a shorted capacitor of wurtzite Al0.67Sc0.33N (0001) between Ti-ended TiN(111) electrodes, 8 cation planes thick, ordered alloy with zigzag chains of the rarer cation, rock-salt TiN strained to fit the film, abrupt single-domain model, with 2/3 N added for each outermost cation at its top interface, polarized away from the top interface by RPBE on r2SCAN+rVV10 geometries (remark: not checked against measurements; the electrode is strained by up to 5.6%; an electrode reconstructed; includes any change in the interface's reconstruction) => ΔE vs. the stoichiometric interface (ref. N2, 0 K, uncorrected) -1.16 eV per N added
a shorted capacitor of wurtzite Al0.67Sc0.33N (0001) between Al(111) electrodes, 8 cation planes thick, ordered alloy with zigzag chains of the rarer cation, fcc Al strained to fit the film, abrupt single-domain model, with 1/3 N added for each outermost cation at its top interface, polarized away from the top interface by PBEsol with a finer k-mesh on r2SCAN+rVV10 geometries (remark: not checked against measurements; an electrode reconstructed; an electrode reconstructed in the reference capacitor; includes any change in the interface's reconstruction) => ΔE vs. the stoichiometric interface (ref. N2, 0 K, uncorrected) -2.34 eV per N added
parallel-plate capacitor of wurtzite-type Al0.67Sc0.33N(0001) with both Pt(111) plates grounded, 8 cation planes thick, ordered alloy with zigzag chains of the rarer cation, fcc Pt strained to fit the film, abrupt single-domain model, with 1/3 N added for each outermost cation at its top interface, polarized away from the top interface by LDA on r2SCAN+rVV10 geometries (remark: not checked against measurements; includes any change in the interface's reconstruction) => ΔE vs. the stoichiometric interface (ref. N2, 0 K, uncorrected) 0.26 eV per N added